Formula  System  Functional  Remark  Result
a-In–Ga–Zn–O with cation ratio In:Ga:Zn = 1:4:1  O atom (bonded to 1 In and 2 Ga at 1.83 to 2.21 Å), defect-free, quenched sample 4  r²SCAN  such values missed their lab check; a learned potential made the glass  C_Q(¹⁷O) 5.46 MHz; EFG asymmetry parameter η 0.40
sapphire (Al2O3)  Si-on-Al substitution complexed with a Ca-on-Al substitution, in its lowest form at each charge  HSE06  not checked against measurements  change in defect formation energy at -1.5% volumetric strain under hydrostatic deformation, charge state 0 210 meV; change in defect formation energy at +1.5% volumetric strain under hydrostatic deformation, charge state 0 -207 meV; ΔE_form (-2% biaxial strain, (001) plane, q = 0) 568 meV; ΔE_form (+2% biaxial strain, (001) plane, q = 0) -551 meV; change in defect formation energy at -1% strain under uniaxial stress along [100] for charge state 0, most favorable orientation 96 meV; change in defect formation energy at +1% strain under uniaxial stress along [100] for charge state 0, most favorable orientation -100 meV